formula & space group & case & functional & remark & VBM depth below vacuum [eV] & measured \\
\hline
Sr3P4 & Fdd2 & (010) surface, 8.6 Å film & r²SCAN & - & 3.24 & - \\
(11$\bar{2}$0) LuYO$_3$ surface & P3m1 & 5.4 Å film & GGA-PBEsol & - & 3.94 & - \\
InGa2Al2As5 & Cm & (010) surface, 6.2 Å film & PBE+D3 & - & 5.15 & - \\
(010) marcasite-type ruthenium diantimonide surface & Pnnm & 13.3 Å film & r²SCAN & - & 4.80 & - \\
(010) GaAl$_3$As$_4$ surface & Cm & 9.9 Å film & HSE06@PBE & - & 5.76 & - \\
(110) zinc-blende indium antimonide surface & F$\bar{4}$3m & 9.4 Å film & BLYP & - & 4.34 & ionisation energy = 4.77 eV (single crystal, (110) face, photoelectric threshold) \\
Mo$_2$Te$_3$S & Cm & 2D slab, 3 layers & r2SCAN+rVV10 & doubtful & 4.05 & - \\
(010) AlGa$_5$P$_6$ surface & Cm & 5.8 Å film & GGA-PBE & - & 5.52 & - \\
(11$\bar{2}$0) CdSnTe$_3$ surface & R3m & 6.5 Å film & LDA & - & 5.24 & - \\
ScAlO$_3$ (scandium aluminate) & R3c & (11$\bar{2}$0) surface, 7.7 Å film & GGA-PBE & - & 6.59 & - \\
(110) SrCaPBr surface & P4/mmm & 6.1 Å film & PBEsol+D3(BJ) & - & 3.56 & - \\
B2O3 & R-3c & sheet, 1 layer & SCAN & - & 7.49 & - \\
SrPbCl$_4$ & - & (11$\bar{2}$0)-oriented slab, about 8 Å thick ({110} on the underlying cubic axes), with Ca for the outermost Pb & r²SCAN & - & 6.40 & - \\
Mo$_2$S$_3$Te & - & 2D slab & GGA-PBEsol & - & 5.35 & - \\
TlGaSeTe & R3m & sheet, 2 layers & PBE+D3(BJ) & doubtful & 5.90 & - \\
(001) Pb$_3$SSe$_2$ surface & Immm & 12.8 Å film & r²SCAN & - & 4.85 & - \\